DFT results

Task: estimate the rev-vdW-DF2 result for Ta((CH3)3CNH)N adsorbed on N-terminated ε-TaN(10-11).
Answer: minimum adsorbate–surface Ta–N distance 2.03 Å, d_min(Ta_ads-Ta_surf) 2.68 Å, minimum adsorbate–surface N–Ta distance 2.09 Å, maximum C-C bond length within the adsorbate 1.54 Å, intramolecular Ta–C bond length of the adsorbed species 2.68 Å and longest Ta-N bond length in the adsorbate 2.16 Å